With rev-vdW-DF2//r2SCAN+rVV10, we obtain for the reaction HF(g) → F(surface) + 1/2 H2(g) on initially bare Rh(100), after adsorbing 20.9 F per nm² (1.15 nm² cell) (remark: r2SCAN+rVV10 missed its lab check; a rebuilt layer, which a real surface needn't reach; its electronic state is in doubt; r2SCAN+rVV10's magnetism here may be an artefact) an avg. reaction energy, zero to current coverage of 0.45 eV.
With r2SCAN+rVV10, we obtain for the reaction O-Zr(NMe2)3* + H2O → O-Zr(NMe2)2(OH)* + HNMe2 (co-reactant's ligand exchange; following O-H* + Zr(NMe2)4 → O-Zr(NMe2)3* + HNMe2; the grafted Zr is bonded to two O and one OH of the surface) on a-Ta₂O₅ with 4.7 OH/nm² (slab model with a 1.27 nm² lateral cell) (remark: one patch of a glass that a learned potential made; other bonds change too; the reference surface relaxed to a lower form; the starting fragment isn't quite the equation's) a zero-point energy correction to the reaction energy from the separated reactants to the separated products of 0.09 eV.
With HSE06 on r2SCAN geometries, we obtain for Fd-3m diamond doped to a level of 1.4×10²¹/cm³ by replacing 0.781% of its C with B (neutral dopants in a periodic supercell, undoped r2SCAN lattice parameters, without SOC) (remark: this method missed its lab check) an optical effective mass m*_opt (undoped host, rigid bands, same hole concentration) of 0.496 mₑ and an unscreened plasma energy of the undoped host in the rigid-band approximation at the same hole concentration of 1.96 eV.
Calculations on a shorted FeCAP made of (001)-oriented Pca21 HfO₂ and W(110) electrodes (8 cation planes thick, bcc W strained to fit the film, abrupt single-domain model, polarization counted from cubic fluorite, with 1/2 O removed for each outermost cation at its top interface, polarized away from the top interface) with PBEsol on r2SCAN+rVV10 geometries (remark: not checked against measurements) yield a change in conduction band offset at the top electrode relative to the stoichiometric interface of -0.03 eV.
Calculations on an O atom (neighbours Ga at 1.83 Å (which has 4 O), Ga at 1.90 Å (4 O), Zn at 2.00 Å (4 O); 2.4 Å from the defect) at an O vacancy (charge +2; the missing O was bonded to 2 Ga and 1 Zn; nearest metals Ga at 2.3 Å, Zn at 2.4 Å, Ga at 2.6 Å, Ga at 3.5 Å and Ga at 3.6 Å) in a-In–Ga–Zn–O with cation ratio In:Ga:Zn = 1:4:1 with r2SCAN ΔSCF (remark: not checked against measurements; a learned potential made the glass; without the cell's charged background, about 0.2 eV higher per unit of positive charge) yield a XPS chemical shift ΔE_b of the O 1s level relative to its mean in the defect-free film of 0.65 eV.
With r2SCAN+rVV10, we obtain for the reaction O-Mn(EtCp)* + N2H4 → O-Mn(NHNH2)* + EtCpH (co-reactant's ligand exchange; following O-H* + Mn(EtCp)2 → O-Mn(EtCp)* + EtCpH; the grafted Mn is bonded to one O and one OH of the surface) on α-cristobalite SiO2(101) with 4.9 single silanols per nm² (1.63 nm² cell) (remark: not checked against measurements) an energy of adsorption before reaction, with negative values for bound states of -0.99 eV, a ΔE_rxn from the separated reactants to the separated products of 0.78 eV, a reaction energy to the adsorbed product state, referenced to the separated reactants, before desorption of -0.20 eV and a desorption energy of the gaseous product of 0.97 eV.
With LDA on r2SCAN+rVV10 geometries, we obtain for (0001)-oriented wurtzite-type Al₀.₈₆Sc₀.₁₄N between Co(0001) electrodes at zero bias (hcp cobalt contacts strained to fit a film 8 cation layers thick, ordered alloy with the less common cation in zigzag chains, sharp interfaces, single polarization domain) (remark: not checked against measurements; an electrode reconstructed) an out-of-plane electric field E_z inside the film (negative if antiparallel to P) of 1.1 MV/cm.
Calculations on an intermediate of the gas-phase silylation Ir(hfac)(CO)2 + SiH4 → Ir(SiH3)(CO)2 + Hhfac (singlet, whose only reacting bonds are the old Ir-O and the new Ir-Si; Hhfac: hexafluoroacetylacetone (enol), hfac: hexafluoroacetylacetonate) with ωB97X-D3(BJ) yield a separation of the hydrogen and oxygen atoms between which the reaction forms a bond of 2.58 angstrom and a Mayer bond order for the hydrogen–oxygen bond established in the course of the reaction of 0.00.